DFT results

When rhombohedral AlAs5Ga2In2 (space group R3m, rhombohedral) ((0001) plane strained biaxially by +1%) is calculated with PET-MAD-S 1.6 (machine-learned potential), the energy relative to the unstrained cell is 1.858 meV/atom and the mean in-plane stress, positive in tension is 1.229 GPa.
When an ultrathin sheet of TaTe2 (tantalum ditelluride) (biaxial in-plane strain ε = +1.5%) is calculated with CHGNet 0.3.0 (machine-learned potential), the energy relative to the unstrained cell is 1.699 meV/atom and the mean in-plane stress, positive in tension is 0.307 N/m.
We ran CHGNet 0.3.0 (machine-learned potential) on MgZrOs2C4 (space group P4mm) (-1% biaxial strain in the (110) plane) and found that its energy relative to the unstrained cell is 2.200 meV/atom and its mean in-plane stress, positive in tension is -2.982 GPa.
When monoclinic Al2GaInO6 (space group Cm, monoclinic) ((100) plane strained biaxially by -3%) is calculated with PBE, the energy relative to the unstrained cell is 17.33 meV/atom and the mean in-plane stress, positive in tension is -8.296 GPa.
When orthorhombic TiO2 (titanium dioxide) (space group Pnma, orthorhombic) ([100], [001] shear strain component = +2.25%) is calculated with PBEsol, the energy relative to the unstrained cell is 0.598 meV/atom and the shear stress is 0.533 GPa.
When YRu2P2 (space group I4/mmm) (+1% uniaxial strain along [001]) is calculated with PET-OMat-S (machine-learned potential), the energy relative to the unstrained cell is 0.996 meV/atom and the uniaxial stress, positive in tension is 2.054 GPa.
When monoclinic Al2N5Sc3 (space group C2/m, monoclinic) (biaxially strained by -4.5% in the (100) plane, cell otherwise fixed) is calculated with PET-MAD-S 1.6 (machine-learned potential), the energy relative to the unstrained cell is 77.74 meV/atom and the mean in-plane stress, positive in tension is -30.47 GPa.
We ran SevenNet-0+D3(BJ) (machine-learned potential) on ilmenite-type MgSnO3 (space group R-3) (-1.5% biaxial strain in the (0001) plane, other dimensions held) and found that its energy relative to the unstrained cell is 6.403 meV/atom and its mean in-plane stress, positive in tension is -6.163 GPa.
When PtNi2 (space group P2/m) (+0.5% biaxial strain in the (001) plane) is calculated with EAM (force field), the energy relative to the unstrained cell is 0.603 meV/atom and the mean in-plane stress, positive in tension is 1.592 GPa.
We ran MACE-MPA-0 (machine-learned potential) on TiNiAl2 (space group I4/mmm) (+3% uniaxial strain along [001]) and found that its energy relative to the unstrained cell is 3.529 meV/atom and its uniaxial stress, positive in tension is 2.629 GPa.
We ran PBE+D3(BJ) on trigonal Bi2LaLi3 (space group P-3m1, trigonal) (biaxially strained by +2% in the (0001) plane, cell otherwise fixed) and found that its energy relative to the unstrained cell is 5.959 meV/atom and its mean in-plane stress, positive in tension is 1.905 GPa.
We ran PBE on cubic Cd4SeTe3 (space group P-43m, cubic) ((111) plane strained biaxially by -1%) and found that its energy relative to the unstrained cell is 1.753 meV/atom and its mean in-plane stress, positive in tension is -0.695 GPa.
When Ga4ScAlN6 (space group Cm) (-3.6% uniaxial strain along [001], other dimensions held) is calculated with r²SCAN (remark: doubtful), the energy relative to the unstrained cell is 14.86 meV/atom.
We ran rigid-ion Morse (force field) on monoclinic GeO7Sc2Si (space group Cm, monoclinic) ((001) plane strained biaxially by +0.8%) and found that its energy relative to the unstrained cell is 0.973 meV/atom and its mean in-plane stress, positive in tension is 1.603 GPa.
We ran GFN1-xTB (tight binding) on monoclinic AlGa3O6 (space group Cm, monoclinic) ((001) plane strained biaxially by +3%) and found that its energy relative to the unstrained cell is 15.33 meV/atom and its mean in-plane stress, positive in tension is 7.101 GPa.
We ran MACE-MPA-0 (machine-learned potential) on WMo7N8 (space group P2/m) (+3% uniaxial strain along [100], other dimensions held) and found that its energy relative to the unstrained cell is 17.48 meV/atom and its uniaxial stress, positive in tension is 17.92 GPa.